Calculated properties

Nb6CN5 [P-3m1] was studied in DFT (PBEsol), where its compression modulus equals 325 GPa.
Within DFT (PBEsol), MoCuPt [I4mm] is found to have a compression modulus of 246 GPa.
Ba3BPO3 [P63/mmc] was studied in r2SCAN meta-GGA (remark: without LO-TO splitting), where its highest optical phonon frequency at Γ equals 1202 cm^-1.
Within DFT (PBEsol), K2BaSnI6 [R3] (remark: without LO-TO splitting) is found to have a highest optical phonon frequency at Γ of 109 cm^-1.